DFT results

InGaS3 (space group R-3) by MACE-MPA-0 (machine-learned potential) -> shear modulus (Hill average) 21.43 GPa, Young's modulus (Hill average) 58.97 GPa, elastic constant C11 120.5 GPa, elastic constant C12 76.28 GPa, elastic constant C13 48.82 GPa, elastic constant C33 124.8 GPa